DFT results

[HSE06] 2H-aluminum nitride, point defect W_Al, charge +2, spin 1/2, about Cs symmetry, nucleus: Al with 4 N at 1.85 to 1.99 Å, 3.05 Å from the atom with the most spin, mean of 2 alike (remark: the isotropic part lacks core polarization): isotropic ²⁷Al hyperfine coupling a = 7.60 MHz, axial ²⁷Al hyperfine coupling b (A∥ = a + 2b) = 0.68 MHz
[r2SCAN on HSE06 geometries] 4H-silicon carbide, B_Si-Al_Si complex, 4H polytype, charge -1, spin 1/2, on the hexagonal site of Si and the quasi-cubic site of Si, about Cs symmetry, nucleus: Al with 4 C at 1.97 to 2.02 Å, part of the defect, 3.13 Å from the atom with the most spin (remark: the isotropic part lacks core polarization): isotropic ²⁷Al hyperfine coupling a = 3.77 MHz, axial ²⁷Al hyperfine coupling b (A∥ = a + 2b) = 1.80 MHz
[PBEsol on HSE06 geometries] theta-aluminum oxide, V_Al-Hf_Al complex, charge 0, spin 1, on the Al site with 4 O at a mean 1.77 Å and the Al site with 4 O at a mean 1.77 Å, about Cs symmetry, nucleus: Al with 6 O at 1.86 to 2.02 Å, 1.89 Å from the atom with the most spin, mean of 2 alike (remark: the ground state is unsure; the isotropic part lacks core polarization): isotropic ²⁷Al hyperfine coupling a = -10.1 MHz, axial ²⁷Al hyperfine coupling b (A∥ = a + 2b) = 0.42 MHz
[PBEsol on HSE06 geometries] Si₂N₂O (disilicon dinitride oxide) (No. 36), P_Si-Al_Si complex, charge -1, spin 1/2, about C1 symmetry, nucleus: Al with 1 O at 1.78 Å and 3 N at 1.82 to 1.84 Å, part of the defect, 2.9 Å from the atom with the most spin (remark: this charge is never the stable one; the isotropic part lacks core polarization): isotropic ²⁷Al hyperfine coupling a = -7.75 MHz, axial ²⁷Al hyperfine coupling b (A∥ = a + 2b) = 0.45 MHz
[r2SCAN on HSE06 geometries] HfZrO4 (Pc), Al on Hf's site next to Ti on Hf's site, polar orthorhombic phase, Hf and Zr in alternate (001) planes, charge 0, spin 1/2, about C1 symmetry, nucleus: Al with 6 O at 1.87 to 2.02 Å, part of the defect, 1.87 Å from the atom with the most spin (remark: a lower, rearranged state exists; the isotropic part lacks core polarization): isotropic ²⁷Al hyperfine coupling a = -28.5 MHz, axial ²⁷Al hyperfine coupling b (A∥ = a + 2b) = 1.05 MHz
[PBEsol on HSE06 geometries] beta-Si3N4 (P63/m), Al on Si's site next to B on Si's site, charge -1, spin 1/2, about Cs symmetry, nucleus: Al with 4 N at 1.82 to 1.90 Å, part of the defect, 1.9 Å from the atom with the most spin (remark: the isotropic part lacks core polarization): isotropic ²⁷Al hyperfine coupling a = -20.1 MHz, axial ²⁷Al hyperfine coupling b (A∥ = a + 2b) = -0.36 MHz
[r2SCAN on HSE06 geometries] cubic yttria (No. 206), Hᵢ-Al_Y complex, charge 0, spin 1/2, on the Y site with 6 O at a mean 2.28 Å, about C1 symmetry, nucleus: Al with 4 O at 1.85 to 1.89 Å, part of the defect, 4.0 Å from the atom with the most spin (remark: this charge is never the stable one; the isotropic part lacks core polarization): isotropic ²⁷Al hyperfine coupling a = -0.42 MHz, axial ²⁷Al hyperfine coupling b (A∥ = a + 2b) = 0.34 MHz
[r2SCAN on HSE06 geometries] rock salt magnesia, V_Mg-Al_Mg complex, charge +1, spin 1, about C2v symmetry, nucleus: Al with 6 O at 1.91 to 2.05 Å, part of the defect, 3.58 Å from the atom with the most spin (remark: the isotropic part lacks core polarization): isotropic ²⁷Al hyperfine coupling a = -1.76 MHz, axial ²⁷Al hyperfine coupling b (A∥ = a + 2b) = 0.18 MHz
[PBEsol on HSE06 geometries] HfO2 (Pca21), Al on Hf's site next to Ta on Hf's site, charge -1, spin 1/2, about C1 symmetry, nucleus: Al with 6 O at 1.89 to 2.10 Å, part of the defect, 3.73 Å from the atom with the most spin (remark: the electron may be partly the host's own; the isotropic part lacks core polarization): isotropic ²⁷Al hyperfine coupling a = 1.19 MHz, axial ²⁷Al hyperfine coupling b (A∥ = a + 2b) = 0.35 MHz